First-principles data

orthorhombic gadolinium tungstate (Pbcn); HSE06; computed E_gap: 6.2 eV
orthorhombic Mg6Sb2Te3 (Imm2); HSE06; computed E_gap: 1.6 eV
trigonal Hf3Mo6C8 (P-31m); r2SCAN; computed E_gap: 0.0 eV
monoclinic TiGe2F8 (Pc); HSE06; computed E_gap: 4.3 eV